First-principles data

a free-standing (011) film of 8 cation layers cut from polar orthorhombic (Pca21) ZrO2, polar axis c, with 1 × (3 O replaced by 2 N) on each face per 38 Å² cell; HSE06 on r2SCAN+rVV10 geometries (remark: not checked against measurements; includes the effect of the field from its faces' net charge; the bare film is only metastable); formation energy from the clean slab per 2 N substituted for 3 O (NH3 consumed, H2O released, negative if exothermic): 3.675 eV
a free-standing (112) film of 8 cation layers cut from tetragonal (P42/nmc) HfO2, indexed on a 3.6 × 3.6 × 5.2 Å cell, with 1 HCl taken up on each face per 36 Å² cell; PBEsol on r2SCAN+rVV10 geometries (remark: not checked against measurements; the bare film is only metastable; it may have no barrier to the lower form; only metastable); integral adsorption energy per HCl, starting from the uncovered film (negative for exothermic uptake): -2.647 eV
unsupported 8-cation-layer (011) slab cleaved from ferroelectric o-Hf0.5Zr0.5O2 (Pca21), polar axis c, Hf and Zr in alternate planes, with 1 × (O replaced by 2 F) on each face per 37 Å² cell, faces named by its polarization as cut; r2SCAN+rVV10 (remark: not checked against measurements; the film left that phase as it relaxed, and what it became depends on the search; the bare film is only metastable); E(products) − E(reactants) per O replaced by 2 F when the clean slab reacts with HF and liberates H2O: -3.153 eV